Computed values

We ran HSE12 on LaSc3S4 in Pm-3m (ε_biax = -1.5% in the (001) plane) and found that its density of states within about 0.2 eV of the Fermi level is 0.415 states/eV per atom, its energy relative to the unstrained cell is 7.723 meV/atom and its mean in-plane stress, positive in tension is -4.310 GPa.
We ran r2SCAN on Nd2AuZnSi2 in P-6m2 (at a pressure of 6 GPa) and found that its density of states within about 0.2 eV of the Fermi level is 1.513 states/eV per atom, its spin polarisation near the Fermi level is 93.04 % and its largest spin moment on one atom is 3.071 μB.
When Fe2Si in P-3m1 (+0.5% biaxial strain in the (0001) plane) is calculated with PBEsol+SOC, the density of states within about 0.2 eV of the Fermi level is 0.589 states/eV per atom, the largest spin moment on one atom is 2.523 μB and the largest orbital moment on one atom, in size is 0.044 μB.
We ran LDA on Au2AgZn4 in R-3m (with the lattice vectors of Au2CuZn4) and found that its density of states within about 0.2 eV of the Fermi level is 0.246 states/eV per atom.
When Ti6PdSb2 in P-62m is calculated with r2SCAN, the density of states within about 0.2 eV of the Fermi level is 0.763 states/eV per atom.
When germanium ditelluride in I4/mmm is calculated with rVV10 (remark: doubtful), the density of states within about 0.2 eV of the Fermi level is 0.443 states/eV per atom.
When Cr2Pt3 in I4/mmm is calculated with HSE06 (remark: doubtful: it relaxed to a cell whose proportions differ from the given one's by over 8%), the density of states within about 0.2 eV of the Fermi level is 0.569 states/eV per atom, the spin polarisation near the Fermi level is 48.60 % and the largest spin moment on one atom is 3.496 μB.
When MgNb2Rh3 in P4/mmm is calculated with HISS, the density of states within about 0.2 eV of the Fermi level is 0.672 states/eV per atom.
We ran PBEsol on Cd3IrAu2 in P4/mmm and found that its density of states within about 0.2 eV of the Fermi level is 0.414 states/eV per atom, its Drude plasma energy (mean over directions) is 6.022 eV, its Drude plasma energy (in the basal plane) is 5.923 eV, its Drude plasma energy (along c) is 6.217 eV, its resistivity times mean free path, ρλ (mean over directions) is 11.44 10⁻¹⁶ Ω m² and its resistivity times mean free path, ρλ (in the basal plane) is 11.26 10⁻¹⁶ Ω m².
We ran r2SCAN on AgZn2Ga in R3m (applied [1-100]–[11-20] shear of +1.12%) and found that its density of states within about 0.2 eV of the Fermi level is 0.263 states/eV per atom, its mean Fermi velocity is 10.37 10⁵ m/s, its energy relative to the unstrained cell is 0.152 meV/atom and its shear stress is 0.211 GPa.
We ran rev-vdW-DF2 on potassium monosilicide in P3m1 and found that its density of states within about 0.2 eV of the Fermi level is 0.373 states/eV per atom and its mean Fermi velocity is 3.422 10⁵ m/s.
We ran SCAN+rVV10 on Nb4CuAl in I422 and found that its density of states within about 0.2 eV of the Fermi level is 0.819 states/eV per atom.
We ran HSE06 on Sc2InAlC in P4/mmm and found that its density of states within about 0.2 eV of the Fermi level is 0.113 states/eV per atom.
When NbW2C in Cmcm is calculated with HSE12s, the density of states within about 0.2 eV of the Fermi level is 0.469 states/eV per atom.
We ran WC on Zn3Cu in P63/mmc and found that its density of states within about 0.2 eV of the Fermi level is 0.239 states/eV per atom.
We ran PBEsol on BaPt4Cd in F-43m (+2% (001) biaxial strain, out-of-plane dimension fixed) and found that its density of states within about 0.2 eV of the Fermi level is 0.767 states/eV per atom, its energy relative to the unstrained cell is 14.44 meV/atom and its mean in-plane stress, positive in tension is 5.720 GPa.
When Y2SiTe in I4_1/amd (with the lattice vectors of Y2SiSe) is calculated with LAK, the density of states within about 0.2 eV of the Fermi level is 0.138 states/eV per atom.
When Ca2Cu2AsSb in P-6m2 (ε_biax = +1.2% in the (10-10) plane) is calculated with MS-PBEl, the density of states within about 0.2 eV of the Fermi level is 0.185 states/eV per atom, the energy relative to the unstrained cell is 1.135 meV/atom and the mean in-plane stress, positive in tension is 1.254 GPa.
We ran HSE06 on Zr2Nb2CO3 in Cmmm (with the lattice vectors of Zr2Nb2CN3) and found that its density of states within about 0.2 eV of the Fermi level is 0.351 states/eV per atom.
We ran SCAN on HfAg3S4 in P-43m and found that its density of states within about 0.2 eV of the Fermi level is 0.765 states/eV per atom.
We ran HISS on In in I4/mmm (+1.5% biaxial strain in the (100) plane) and found that its density of states within about 0.2 eV of the Fermi level is 0.369 states/eV per atom and its mean Fermi velocity is 18.01 10⁵ m/s.
We ran r2SCAN on Nb8Tl in Fmmm (on the lattice of Nb8Al) and found that its density of states within about 0.2 eV of the Fermi level is 0.846 states/eV per atom.
When TiNbCN in I-4m2 is calculated with WC, the density of states within about 0.2 eV of the Fermi level is 0.374 states/eV per atom.
We ran r2SCAN+SOC on La2PdCuGe2 in P-6m2 (at a pressure of 3 GPa) and found that its density of states within about 0.2 eV of the Fermi level is 0.532 states/eV per atom.
When CGe in Pmm2 is calculated with r2SCAN+SOC (remark: doubtful), the density of states within about 0.2 eV of the Fermi level is 0.072 states/eV per atom.
We ran PBEsol on Li5Cd4 in P-3m1 (with the lattice vectors of Li5In4) and found that its density of states within about 0.2 eV of the Fermi level is 0.377 states/eV per atom.
We ran HSE06 on ZrPtGe in P63mc and found that its density of states within about 0.2 eV of the Fermi level is 0.196 states/eV per atom.
When Pd3Ga in Pm-3m is calculated with mBEEF, the density of states within about 0.2 eV of the Fermi level is 0.851 states/eV per atom and the mean Fermi velocity is 3.435 10⁵ m/s.
We ran r2SCAN on RuIr2 in I4/mmm and found that its density of states within about 0.2 eV of the Fermi level is 0.800 states/eV per atom, its mean Fermi velocity is 6.744 10⁵ m/s, its Drude plasma energy (mean over directions) is 9.237 eV, its Drude plasma energy (in the basal plane) is 9.669 eV, its Drude plasma energy (along c) is 8.307 eV and its resistivity times mean free path, ρλ (mean over directions) is 4.596 10⁻¹⁶ Ω m².
We ran HSE06 on L12 TaRh3 and found that its density of states within about 0.2 eV of the Fermi level is 0.346 states/eV per atom and its mean Fermi velocity is 7.016 10⁵ m/s.
We ran r2SCAN-L on PdAu2InSb2 in P-4m2 and found that its density of states within about 0.2 eV of the Fermi level is 0.502 states/eV per atom.
When Ag3HF2 in P-3m1 (with the lattice vectors of Na3HF2) is calculated with PBEsol, the density of states within about 0.2 eV of the Fermi level is 0.099 states/eV per atom.